Simulation summary

Calculations on MgCdZn₂O₄ in P3m1 (superlattice with a 2 + 2 repeat) with PBEsol yield a formation energy from the elements of -1.65 eV atom⁻¹. Calculations on TiPtGe₂ in Pmn2₁ with LAK yield a formation energy from the elements of -0.44 eV atom⁻¹. Calculations on PtNiSi₂ in Pmc2₁ with PBEsol (remark: doubtful: it includes the strain energy of another functional's geometry) yield a formation energy from the elements of -0.66 eV atom⁻¹. Calculations on MgCdHg2Te4 in Pc (2 + 2 superlattice) with r²SCAN (remark: doubtful: it includes the strain energy of another functional's geometry) yield a formation energy from the elements of -0.49 eV atom⁻¹.